Formula & Symmetry & Functional & Lowest q = 0 optical phonon frequency ν_opt (minus sign if imaginary) [cm-1] \\
\hline
Zn₅RhY₆ & #65 & MACE-MPA-0 (machine-learned potential) & 47.83 \\
Au2InSn & R3m & PET-OMat-S (machine-learned potential) & 58.59 \\